First-principles data

crystal; space group; case; method; remark; highest zone-center phonon [cm-1]
Rb₂CdF₂Br₂; #139; on the lattice of Rb2CdF2Cl2; hybrid DFT (HSE06); without LO-TO splitting; 287